Computed values

TiAl4 (11-20) (R-3m), 7.3 Å film by GGA-PBEsol (remark: doubtful: it includes the strain energy of another functional's geometry) => surface energy σ 1.33 J/m²
HgZnO2 (Cmmm), (110) surface, 18.3 Å film by GGA-PBE => surface energy σ 0.23 J/m²
Co2C (Pnnm), (100) surface, 6.5 Å film by DFT-LDA (remark: doubtful: it includes the strain energy of another functional's geometry) => surface energy σ 2.96 J/m²
TiTaC2 (R-3m), (11-20) surface, 4.6 Å film by MACE-MPA-0 (machine-learned potential) => surface energy σ 3.23 J/m²
LiIO3 (10-10) (P6_3), 14.0 Å film by GGA-PBEsol => surface energy σ 0.50 J/m²
CdHgSeTe (11-20) (P3m1), 8.9 Å film by SevenNet-0 (machine-learned potential) => surface energy σ 0.08 J/m²
Cs2GeCl6 (Fm-3m), (111) surface, 5.7 Å film by GGA-PBE (remark: doubtful: it includes the strain energy of another functional's geometry) => surface energy σ 0.02 J/m²
β-MoSi2 (0001), 4.4 Å film by revPBE (remark: doubtful: it includes the strain energy of another functional's geometry) => surface energy σ 1.93 J/m²
2H-AlP (10-10), 10.0 Å film by GGA-PBEsol => surface energy σ 0.87 J/m²
CuZr2 (I4/mmm), (001) surface, 11.0 Å film by GGA-PBEsol => surface energy σ 2.31 J/m²
SiO2 (100) (Pna2_1), 5.1 Å film by Vashishta (force field) (remark: doubtful: this method may have relaxed the cell to another structure than the given one) => surface energy σ 0.42 J/m²; vs experiment: SiO2 (phase not stated): mean surface energy = 0.307 J/m² (silica)
W2MoGe3Si3 (010) (Cm), 7.0 Å film by PET-MAD-S 1.6 (machine-learned potential) => surface energy σ 1.84 J/m²